First-principles data

Compound; Symmetry; Theory; Remark; Enthalpy of formation [eV per atom]
ReNiSr2O6; Fm-3m; DFT-PBE; doubtful; -1.95
Sn4TeS3Se4; P3m1; DFT-PBEsol; -; -0.34
HfSTe; P-3m1; DFT (r2SCAN); doubtful: it includes the strain energy of another functional's geometry; -1.19
NaBrF2; R-3m; PBEsol+D3(BJ); -; -1.67